DFT results

We ran r2SCAN+rVV10 on the (101) surface of Ba3SrAg8Si4S16 (space group P222) (remark: perhaps lowered by a distortion) and found that its surface energy is 0.61 J/m2.